formula  space group  case  method  calculated VBM–CBM gap [eV]
ZrTi₂GeO₈  P2  +3% [010] uniaxial strain, lateral dimensions fixed  HSE06 hybrid DFT  4.15